Calculated properties

1. aqueous reaction Si(OH)2(OSiH3)(CH=CH2) + H3PO4 → Si(OH)2(CH=CH2)(OP(O)(OH)2) + SiH3(OH), undissociated molecules at 1 mol/L in pure water, no explicit solvent: DLPNO-CCSD(T)/CBS//B3LYP-D4 plus ωB97M-V/SMD solvation (remark: checked against only a few measurements) free energy of reaction ΔGr (T = 25 °C) 10.6 kJ/mol
2. the aqueous cleavage of the Ge-H bond of GeH(SiH3)(OH)-H (a cluster model of SiGe) by HF2⁻, 3 further explicit waters, etchant at 1 mol/L, associative path: r²SCAN-D4/SMD//B3LYP-D4 (remark: this method missed its lab check) Gibbs free energy of the reactant complex relative to the separated reactants at 25 °C 15.3 kJ/mol, Gibbs free energy of the first transition state (Ge-F bond formation and 2 H transfers) relative to the separated reactants at 25 °C 38.7 kJ/mol, G(adduct intermediate) − G(separated reactants) at 25 °C 30.3 kJ/mol, ΔG(separated reactants → TS2) for Ge–H bond cleavage with transfer of H at 25 °C 97.5 kJ/mol, relative free energy of the product complex (PC) at 25 °C, with the sum of the isolated reactants set to zero -13.0 kJ/mol
3. elementary step cyclo[C(CH2CH3)(SiCl3)CHCHCHCH]* ⟶ cyclo[C(CH2CH3)(SiCl2)CHCHCHCH]* + Cl* on the Ni-terminated (100) facet of δ-Ni2Si in the cell setting b < a < c: harmonic transition-state theory on RPBE//rev-vdW-DF2 log10 k_fwd (s⁻¹) at 200 °C 0.9, log10 k_fwd (s⁻¹) at 300 °C 2.8, log10 k_fwd (s⁻¹) at 400 °C 4.2, log10(k_rev/s⁻¹) at 300 °C, per site at unit coverages -4.8, log10 of the reaction probability per incident gas molecule at 300 °C -13.5
4. gas-phase reaction BH2F → BF + H2: RPBE//PBE0-D3(BJ) (remark: not checked against measurements) heat of reaction, ΔH, at 298 K 199.5 kJ/mol
5. the gas-phase reaction Se(NHMe)2 → SeH(NHMe) + HN=CH2: transition-state theory on CCSD(T)//PBE0-D3(BJ) (remark: not checked against measurements) log10 k_uni (s⁻¹) in the high-pressure limit at 200 °C -9.2, log10 k_uni (s⁻¹) in the high-pressure limit at 300 °C -5.2, log10 k_uni (s⁻¹) in the high-pressure limit at 400 °C -2.4
6. gas-phase reaction RuCpMe(CO)2 → RuMe(CO)2 + Cp: a collision-limit estimate on PBE0-D3(BJ) (remark: not checked against measurements) log10 of an upper bound on the high-pressure rate constant in s⁻¹ at 200 °C -23.2, log10 of an upper bound on the high-pressure rate constant in s⁻¹ at 300 °C -15.4, log10 of an upper bound on the high-pressure rate constant in s⁻¹ at 400 °C -10.0
7. aluminum nitride (AlN) [P6_3mc], wurtzite structure, in tension along [0001], other stresses relaxed: DFT (PBEsol) (remark: the same calculation in r2SCAN missed its lab check) theoretical tensile strength, taken at the first true-stress peak 41.1 GPa
8. hydroxylated anatase TiO2(001) surface (4.7 terminal OH/nm²), C atom (in C5H16NSi, which has no bond to the surface; bonded to 3 H and Si; C-Si 1.86 Å) of reacted SiMe3(NMe2) (turned into C5H16NSi (with H from the slab, with no bond to the surface)), coverage 0.78 per nm²: HSE06 ΔSCF on r²SCAN+rVV10 geometries (remark: its lab check passed, but had no case like this; the real surface's full reconstruction is left out; other products may be lower) binding energy Eb of the carbon 1s level with respect to the vacuum level of the surface without adsorbates (calibrated to one measured line) 291.10 eV
9. vacancy-compensated Ba-doped HfO2 (monoclinic, P21/c) with 3.12% Ba on cation sites and 1.56% vacancies on O sites, stress-free, one quasi-random Hf31BaO63 cell: hybrid DFT (HSE06) one third of the trace of the static dielectric tensor at fixed strain 17.4, smallest principal static relative permittivity, strain-clamped 14.8, intermediate principal clamped static permittivity ε^S 18.3, largest principal static dielectric constant at fixed strain 19.0
10. step Si2H6* + F* → SiH3SiH2* + HF* on Mo3Si(110) with Si termination: harmonic transition-state theory on r²SCAN+rVV10//rev-vdW-DF2 (remark: the same calculation in rev-vdW-DF2 missed its lab check on barriers; an adsorbate has partly split) log10(kf/s⁻¹) at 200 °C, per site at unit coverages -0.4, log10(kf/s⁻¹) at 300 °C, per site at unit coverages 1.9, log10(kf/s⁻¹) at 400 °C, per site at unit coverages 3.6, log10(k_rev/s⁻¹) at 300 °C, per site at unit coverages 6.5
11. single adatom of Rh at a step of type A (square microfacet) on Ir(111): transition-state theory on RPBE with r²SCAN+rVV10's prefactor (remark: the same calculation in r2SCAN+rVV10 missed its lab check on barriers) hopping rate per path along the step edge, at its foot, at 25 °C 0.0039 s⁻¹, hopping rate per path along the step edge, at its foot, at 100 °C 4.4 s⁻¹, hopping rate per path along the step edge, at its foot, at 250 °C 13000 s⁻¹, hopping rate per path along the step edge, at its foot, at 400 °C 1.1e+06 s⁻¹
12. α-quartz germania [P3_121], silicon dopant on a germanium site, in its lowest form at each charge: DFT (r2SCAN) (remark: not checked against measurements) lowest principal value of the force dipole tensor at defect charge q = 0 (positive when it dilates the crystal) -1.8 eV, median of the three elastic dipole tensor eigenvalues for the defect with charge 0 (positive when the crystal tends to expand) -0.8 eV, largest principal value of the elastic dipole tensor in charge state 0 (positive for lattice expansion) -0.4 eV